Calculated properties

EtNH2 adsorbed on Si(100)-(2×1), with one Cl on each dimer atom (coverage 0.85 per nm², intact) was studied in HSE06-D3//r²SCAN+rVV10 (remark: not checked against measurements), where its E_slab+ads − E_slab − E_ads,free equals -0.49 eV. RuO2(ads) on N-precovered Ru(0001) with an N areal density of 5.9 × 10^14 cm⁻² (1.02 nm² surface supercell) was studied in rev-vdW-DF2 (remark: this method missed its lab check on clean surfaces), where its chemisorption or physisorption energy (negative if bound) equals -4.05 eV and its adsorption energy penalty vs. the clean surface (positive = weaker binding) equals 0.98 eV. Within RPA@PBEsol//r²SCAN+rVV10, WF6(ads) on bare α-phase Al2O3(0001) (molecular adsorption, coverage 0.73 nm⁻²) (remark: not checked against measurements; partly dissociated, with a bond stretched by over 18%; at best metastable, as a reacted form is lower in r2SCAN+rVV10; a bond of the surface opens) is found to have an E_slab+ads − E_slab − E_ads,free of -1.93 eV. HI on the bare iridium (111) surface (molecular adsorption, coverage 0.98 nm⁻²) was studied in RPBE (remark: the same calculation in r2SCAN+rVV10 missed its lab check; at best metastable, as a reacted form is lower in r2SCAN+rVV10), where its E_slab+ads − E_slab − E_ads,free equals -0.09 eV. Hf(MeCp)2Me(OMe) adsorbed on dried amorphous SiO2, with strained, exposed Si and 1.4 free OH per nm² (molecular adsorption, coverage 0.69 nm⁻²) was studied in HSE06-D3//r²SCAN+rVV10 (remark: the same calculation in r2SCAN+rVV10 missed its lab check; one small patch, and a learned potential made the glass; the surface is metastable, as it has a lower form), where its E_slab+ads − E_slab − E_ads,free equals -2.24 eV. Si(nPr)(OMe)3 adsorbed on β-Si3N4(0001) with 6.0 NH2 and 6.0 NH per nm² (coverage 0.67 per nm², intact) was studied in ωB97M-V//r²SCAN+rVV10 (remark: not checked against measurements), where its E_slab+ads − E_slab − E_ads,free equals -0.81 eV. Within rev-vdW-DF2, H2 adsorbed on Mo(110) precovered with 4.5 N(CH3)2 per nm² (1.12 nm² cell) (remark: this method missed its lab check on clean surfaces; it may split as it lands) is found to have a chemisorption or physisorption energy (negative if bound) of -0.06 eV. CHF3 adsorbed on 4H-SiC(0001) with monolayer H termination of the top Si atoms (molecular adsorption, coverage 1.02 nm⁻²) was studied in ωB97M-V//r²SCAN+rVV10 (remark: not checked against measurements), where its E_slab+ads − E_slab − E_ads,free equals -0.16 eV. CH3CHCH2 adsorbed on Al/Sc-terminated Al3Sc(111) was studied in RPBE//rev-vdW-DF2 (remark: the same calculation in rev-vdW-DF2 missed its lab check), where its chemisorption or physisorption energy (negative if bound) equals 0.01 eV and its ΔE_form (ref. CH4(g) and H2(g)) equals 3.05 eV. acetylacetone (enol) adsorbed on bare monoclinic HfO2(-111) (molecular adsorption, coverage 0.76 nm⁻²) was studied in RPA@PBEsol//r²SCAN+rVV10 (remark: not checked against measurements; at best metastable, as a reacted form is lower in r2SCAN+rVV10), where its E_slab+ads − E_slab − E_ads,free equals -2.04 eV. Within r²SCAN+rVV10, acetone adsorbed on TiN(111), with a full layer of O in the places of the next N, and H on one O in three (coverage 1.08 per nm², intact) (remark: not checked against measurements; an idealized termination) is found to have an E_slab+ads − E_slab − E_ads,free of -0.69 eV. MeOH adsorbed on bare NiSi(010), in the setting Pnma, whose b is the shortest axis (molecular adsorption, coverage 0.89 nm⁻²) was studied in RPBE (remark: not checked against measurements; the thin slab distorts; the surface is metastable, as it has a lower form), where its E_slab+ads − E_slab − E_ads,free equals -0.36 eV. Within rev-vdW-DF2//r²SCAN+rVV10, MoF6 adsorbed on amorphous InGaZnO4 with 6.9 OH per nm² (coverage 0.86 per nm², intact) (remark: not checked against measurements; one small patch, and a learned potential made the glass; the surface is metastable, as it has a lower form; at best metastable, as a reacted form is lower in r2SCAN+rVV10; a bond of the surface opens) is found to have an E_slab+ads − E_slab − E_ads,free of -1.78 eV. Within optB88-vdW//rev-vdW-DF2, SiBr3CH3/W(110) (remark: the same calculation in rev-vdW-DF2 missed its lab check) is found to have a chemisorption or physisorption energy (negative if bound) of -0.95 eV and an energy of formation from CH4(g), SiH4(g), HBr(g) and H2(g) of -3.27 eV. Within optB88-vdW//rev-vdW-DF2, adsorbed AlHF2 on Al-terminated Al3Ta(110) (remark: the same calculation in rev-vdW-DF2 missed its lab check) is found to have a chemisorption or physisorption energy (negative if bound) of -2.10 eV and a formation energy referenced to solid Al and gas-phase HF and H2 of -4.59 eV. Within optB88-vdW//rev-vdW-DF2, AlCl2F on Al/Rh-terminated RhAl(110) (remark: the same calculation in rev-vdW-DF2 missed its lab check; some starts fell apart, so it may be short-lived) is found to have a chemisorption or physisorption energy (negative if bound) of -2.07 eV and a reaction energy to form it from solid aluminum and gaseous HCl, HF and H2 of -5.62 eV. H2O on clean ZrN(100) (molecular adsorption, coverage 0.73 nm⁻²) was studied in RPBE (remark: the same calculation in r2SCAN+rVV10 missed its lab check; the program warned about an electronic state), where its E_slab+ads − E_slab − E_ads,free equals -0.33 eV. Within optB88-vdW//rev-vdW-DF2, adsorbed AlH2(CH3) on Al-terminated Al3Ti(110) (remark: the same calculation in rev-vdW-DF2 missed its lab check) is found to have a chemisorption or physisorption energy (negative if bound) of -1.91 eV and a formation energy referenced to solid Al and gas-phase CH4 and H2 of -0.50 eV. Within r²SCAN+rVV10, BuSH adsorbed on Co(0001), with a full layer of H in fcc hollows (molecular adsorption, coverage 1.19 nm⁻²) (remark: not checked against measurements) is found to have an E_slab+ads − E_slab − E_ads,free of -0.58 eV. adsorbed MoF3 on the Mo–Si-terminated t-MoSi2(110) surface (t = tetragonal) was studied in r²SCAN+rVV10//rev-vdW-DF2 (remark: the same calculation in rev-vdW-DF2 missed its lab check), where its chemisorption or physisorption energy (negative if bound) equals -4.10 eV and its formation energy referenced to solid Mo and gas-phase HF and H2 equals -2.97 eV. Within rev-vdW-DF2, ethyl mercaptan (C2H5SH) on a bare (110)-oriented NiAl substrate (molecular adsorption, coverage 1.08 nm⁻²) (remark: the same calculation in r2SCAN+rVV10 missed its lab check) is found to have an E_slab+ads − E_slab − E_ads,free of -0.71 eV. SiCl3I on Si-terminated C54 TiSi2(111) with 8.8 preadsorbed Si atoms per nm² (1.36 nm² surface supercell) was studied in RPBE//rev-vdW-DF2 (remark: the same calculation in rev-vdW-DF2 missed its lab check on clean surfaces), where its chemisorption or physisorption energy (negative if bound) equals 0.28 eV and its adsorption energy penalty vs. the clean surface (positive = weaker binding) equals 0.03 eV. SiClF3 adsorbed on Si-terminated CoSi2(111) was studied in r²SCAN+rVV10//rev-vdW-DF2 (remark: the same calculation in rev-vdW-DF2 missed its lab check), where its chemisorption or physisorption energy (negative if bound) equals -0.29 eV and its energy of formation from HF(g), SiH4(g), HCl(g) and H2(g) equals -5.27 eV. Within vdW-DF2, TMA on the clean Ag(111) surface (molecular adsorption, coverage 0.87 nm⁻²) (remark: the same calculation in r2SCAN+rVV10 missed its lab check; counts from the monomer, though the vapour can be largely dimers) is found to have an E_slab+ads − E_slab − E_ads,free of -0.43 eV. Within ωB97M-V//r²SCAN+rVV10, N2O/hydroxylated anatase TiO2(001), terminal OH density 4.7 nm⁻² (molecular adsorption, coverage 0.78 nm⁻²) (remark: not checked against measurements; the real surface's reconstruction is left out) is found to have an E_slab+ads − E_slab − E_ads,free of -0.36 eV. Within rev-vdW-DF2, cod adsorbed on Rh(111) (cod: 1,5-cyclooctadiene) (remark: this method missed its lab check) is found to have a chemisorption or physisorption energy (negative if bound) of -2.06 eV and a ΔE_form (ref. CH4(g) and H2(g)) of 6.13 eV. Within r²SCAN+rVV10//rev-vdW-DF2, CoH(PF3)4 adsorbed on Al/Co-terminated CoAl(110) precovered with 1.9 PF3 per nm² (1.6 nm² cell) (remark: the same calculation in rev-vdW-DF2 missed its lab check on clean surfaces; the slab's lower magnetic state isn't used) is found to have a chemisorption or physisorption energy (negative if bound) of -0.84 eV and an adsorption energy penalty vs. the clean surface (positive = weaker binding) of -0.22 eV. Cl(ads) on tetragonal WSi2(112), Si-terminated was studied in r²SCAN+rVV10//rev-vdW-DF2 (remark: the same calculation in rev-vdW-DF2 missed its lab check), where its chemisorption or physisorption energy (negative if bound) equals -3.93 eV and its ΔE_form (ref. HCl(g) and H2(g)) equals -1.66 eV. Within HSE06-D3//r²SCAN+rVV10, AlCl3 adsorption complex on hydroxylated m-ZrO2(-111) (2.3 terminal OH/nm², 2.3 bridging OH/nm², 2.3 H2O/nm²) (molecular adsorption, coverage 0.75 nm⁻²) (remark: not checked against measurements; distant slab atoms move, so it may depend on the cell's size; counts from the monomer, though the vapour can be largely dimers; a bond of the surface opens) is found to have an E_slab+ads − E_slab − E_ads,free of -3.73 eV. MoF6 adsorbate on the clean (110) face of rutile-structured SnO2 (molecular adsorption, coverage 0.78 nm⁻²) was studied in HSE06-D3//r²SCAN+rVV10 (remark: not checked against measurements; the gap nearly closes, so it's sensitive to the cell and method; depends on the slab's thickness; at best metastable, as a reacted form is lower in r2SCAN+rVV10), where its E_slab+ads − E_slab − E_ads,free equals -0.87 eV.